First-principles data

| Compound | Symmetry | Case | Theory | Remark | Result |
|---|---|---|---|---|---|
| ZrMn6AlIn4Sn | P-6m2 | - | PBEsol | - | mean atomic volume 16.3 Å³ per atom |
| RhPt | P4/nmm | (001) surface, 7.7 Å film | HSE06 | - | DOS near EF (about ±0.2 eV) 0.652 states/eV per atom |
| B2 IrAl | Pm3̄m | substitutional cobalt on the iridium site (Co(Ir)), 1 in 16 | r2SCAN | - | energy of substitution 0.57 eV |
| ordered Pd₃PtZn₁.₅Cd₀.₅ | I4mm | - | r2SCAN+SOC | - | DOS near EF (about ±0.4 eV) 0.567 states/eV per atom |
| Sc₃SbSe₂ | C2/c | - | MACE-MPA-0 (machine-learned potential) | - | lowest Γ-point phonon frequency excluding acoustic modes (imaginary reported as negative) 63.35 cm-1 |
| PdAgS₄ (palladium silver sulfide) | P2/c | neutral antisite sulfur on the palladium sublattice (S(Pd)), 24-atom cell | WC | doubtful: the cell's symmetry or starting geometry may have kept it from a lower structure | DOS near EF (about ±0.4 eV) 0.488 states/eV per atom |
| TaRh2 | Pnma | - | PBEsol | doubtful: it relaxed to a cell whose proportions differ from the given one's by over 8% | formation energy per atom -0.58 eV atom⁻¹ |
| ScHf₅N₆ (scandium hafnium nitride) | C2/m | neutral hafnium-site vacancy (V(Hf)) (site 3 of 3), 36-atom cell | SCAN+rVV10 | - | DOS near EF (about ±0.4 eV) 0.209 states/eV per atom |
| PuOF | P4/nmm | - | rMS-RPBEl | - | net magnetic moment μ 1.67 μ_B/atom |
| intermetallic LaAg₂Al₂(100) surface | I4/mmm | 6.7 Å film | HSE06 | - | DOS near EF (about ±0.2 eV) 0.561 states/eV per atom |
| ordered SrAg₂Sb₀.₅As₁.₅ | P4̄m2 | neutral arsenic-site vacancy (V(As)) (8-fold site), 30-atom cell, from the pure elements | WC | doubtful: it includes the strain energy of another functional's geometry | defect formation energy 0.60 eV |
| IrNi₃B₂ (iridium nickel boride) | - | (100) thin film, about 11 Å thick ({111} on the underlying cubic axes), with Co for the outermost Ir | PBEsol | - | WF 4.74 eV |
| intermetallic Ni₃AlAg₂Cu₉ | Cm | - | HISS | - | DOS near EF (about ±0.4 eV) 0.226 states/eV per atom; electron spin polarization in an energy window around EF -6.37 %; max. atomic spin moment ms 0.966 μ_B |
| TaRu₃B (tantalum ruthenium boride) | Pm3̄m | neutral boron-site vacancy (V(B)), 35-atom cell | HSE06 | - | DOS near EF (about ±0.4 eV) 0.253 states/eV per atom |
| rhombohedral lanthanum gallate | - | substitutional strontium on the lanthanum site (Sr(La)), 1 in 8 | LDA | doubtful: it includes the strain energy of another functional's geometry | energy of substitution 3.52 eV |
| Ni5SiSe2 | - | neutral Se vacancy in a sheet, 32-atom cell, from the pure elements | HSE06 | doubtful: it includes the strain energy of another functional's geometry | defect formation energy 2.11 eV |
| La₄GePTe₂ | P2/m | neutral antisite tellurium on the germanium sublattice (Te(Ge)), 32-atom cell | r2SCAN | - | DOS near EF (about ±0.4 eV) 0.383 states/eV per atom |
| intermetallic Au₂Cu₂Sn₃Bi | P3m1 | - | PBEsol | without LO-TO splitting | maximum zone-center phonon frequency (no LO-TO splitting) 214 cm-1 |
| CdInSbS | R3m | - | MACE-MPA-0+D3(BJ) (machine-learned potential) | - | mean atomic volume 30.0 Å³ per atom |
| SrZnGe (strontium zinc germanide) | P6̄m2 | - | r2SCAN | - | calculated bandgap 0.00 eV |
| CrPt | P4/mmm | neutral Cr-on-Pt antisite, 32-atom cell, Cr-rich | MACE-MPA-0 (machine-learned potential) | not the ground state | defect formation energy 0.33 eV |
| Cs₂SeF₄Cl₂ | I4/m | - | MGGAC | - | directionally averaged hole effective mass (harmonic mean) 3.842 m_e |
| Zr4N3O | Cmmm | - | HSE06 | - | vt (polycrystal) 4.303 km/s; Debye temperature from elastic constants 623.7 K |
| PtPdNi₂Si₂ (platinum palladium nickel silicide) | P4mm | - | LDA | - | mean atomic volume 12.2 Å³ per atom |